Ag16Cu8PtO4(PO4)7 (P1, triclinic) / DFT-r2SCAN / formation enthalpy -1.11 eV atom⁻¹
MnFe6Co5 (Cmmm, orthorhombic) / DFT-r2SCAN / formation enthalpy -0.14 eV atom⁻¹
Ag16In8B8OS31 (P1) / DFT-HSE06 / formation enthalpy -0.46 eV atom⁻¹
LaNb3O9 (P21/m, monoclinic), no spin / DFT-r2SCAN / formation enthalpy -3.12 eV atom⁻¹
Pd13Ge2 (P-1) / DFT-r2SCAN / formation enthalpy -0.22 eV atom⁻¹
GeSb2Se4 (R3m, rhombohedral) / vdW-DF-cx / formation enthalpy -0.24 eV atom⁻¹
Zr4CuO2 (P63/mmc, hexagonal) / DFT-r2SCAN / formation enthalpy -1.53 eV atom⁻¹
WGeAs (C2/m, monoclinic) / DFT-r2SCAN / formation enthalpy -0.01 eV atom⁻¹
lithium cyanide (LiCN) (Pnma, orthorhombic) / r²SCAN+rVV10 / formation enthalpy -0.32 eV atom⁻¹ [measured: formation enthalpy -121 kJ/mol, or -0.418 eV/atom]
CaHg3 (P63/mmc, hexagonal) / r²SCAN+rVV10 / formation enthalpy -0.46 eV atom⁻¹ [measured: formation enthalpy -180 kJ/mol (298 K, Knudsen effusion mass spectrometry)]
GeSi3Te4 (Pm-3m, cubic) / r²SCAN+rVV10 / formation enthalpy 0.19 eV atom⁻¹
MgCd7O8 (Cm) / HSEsol / formation enthalpy -1.25 eV atom⁻¹
perovskite erbium nickelate (Pnma, orthorhombic) / DFT-r2SCAN / formation enthalpy -2.58 eV atom⁻¹
LaEu4O5 (I4/mmm, tetragonal) / DFT-r2SCAN / formation enthalpy -3.03 eV atom⁻¹
YTa2N4 (Cmcm, orthorhombic) / DFT-r2SCAN / formation enthalpy -1.57 eV atom⁻¹
Zn4Sn3RuP16O48 (P1, triclinic) / DFT-r2SCAN / formation enthalpy -2.08 eV atom⁻¹